DFT results

Reacted MeOH (split into CH3O (on Hf) and H (on O)) on clean amorphous HfO₂ (adsorbed at an areal density of 0.84/nm²) was studied in r2SCAN on r2SCAN+rVV10 geometries (remark: one small patch, and a learned potential made the glass; other products may be lower), where its change in the vacuum energy level from the adsorbate-free to the adsorbate-covered surface equals -0.31 eV. Within TASK on r2SCAN+rVV10 geometries, a shorted capacitor of polar (Pca21) ZrO2 (001) between N-ended ZrN(111) electrodes (8 cation planes thick, rock-salt ZrN strained to fit the film, single domain, polarization counted from cubic fluorite) (remark: the same calculation in r2SCAN+rVV10 missed its lab check; the electrode is strained by up to 6.2%; an electrode reconstructed; an interface reacted; includes any change in the interface's bonding) is found to have a Δφ_Bn on switching P from pointing toward the electrode to pointing away from it of 0.76 eV. The band of the wag of CH2 bonded to two C (mixed with the bend of CH bonded to two C and Ir; C-C stretch of CH2 bonded to two C; the higher in wavenumber of 2 such; one mode per cell) at the reacting site after the step O-H* + Ir(MeCp)(chd) → O-Ir(chd)* + MeCpH (chd = 1,3-cyclohexadiene) on α-cristobalite SiO2(101) with 4.9 single silanols per nm² (1.6 nm² cell) was studied in PBEsol (remark: not checked against measurements; the product may have lower forms), where its IR intensity per cell from the dynamic dipole normal to the surface equals 0.5 km/mol. An O atom (bonded to 1 In, 1 Ga and 1 Zn; 2.53 Å from the defect) at an O vacancy holding one H (charge -1; as H on metal; the missing O was bonded to 1 In, 1 Ga and 1 Zn; nearest metals Ga at 1.7 Å, Zn at 1.7 Å, In at 2.4 Å, Ga at 2.6 Å and In at 2.9 Å) in amorphous-phase InGaZnO₄ was studied in LAK on r2SCAN geometries (remark: such values missed their lab check; a learned potential made the glass; it may ionize in a larger cell; metals trap two of the electrons, and in HSE06 such forms are almost never as stable as charge +1), where its nuclear quadrupole coupling constant C_Q of ¹⁷O equals 4.39 MHz. Within DD-PBE0 on HSE06 geometries, Nb on Si's site in 4H-SiC in P63mc (4H polytype, charge -1, spin 1, on the quasi-cubic site of Si, about C3v symmetry) is found to have an integrated spin density summed over all C sites of 0.38 electrons, an integrated spin density summed over all Nb sites of 1.23 electrons and an integrated spin density summed over all Si sites of 0.39 electrons. An Al_{C}-Sn_{C} pair in carbon in Fd3̄m (charge 0, spin 1/2, about Cs symmetry, nucleus: Al with 9 C at 1.76 to 2.25 Å and 1 Sn at 2.32 Å, part of the defect, 1.76 Å from the atom with the most spin) was studied in HSE06 (remark: the isotropic part lacks core polarization), where its isotropic ²⁷Al HFCC equals -53.7 MHz and its axial part b of the aluminum-27 hyperfine interaction (A∥ = A_iso + 2b) equals 8.43 MHz. Within HSE06 on r2SCAN geometries, an O atom (bonded to 1 Ga and 2 Zn; 3.15 Å from the defect) at interstitial H (charge -1; as H on metal; nearest metals Zn at 1.6 Å, Ga at 1.9 Å, Ga at 2.9 Å, Ga at 2.9 Å and Ga at 3.0 Å) in Ga-Zn-O in the amorphous phase (Ga:Zn at. ratio 2:1) (remark: such values missed their lab check; a learned potential made the glass; usually not the lowest form at this charge) is found to have a nuclear quadrupole coupling constant C_Q of ¹⁷O of 4.91 MHz. Within r²SCAN, a P vacancy near the interface of HfO2 on In-terminated InP(001) (2.0 Å into the InP from interface 2, the lower cation-terminated (001) face of InP against HfO2, at a site bonded to 4 In) (remark: one site in one model; the same calculation in HSE06 missed its lab check) is found to have a defect transition level (+3/+1) above E_V of InP of 0.12 eV.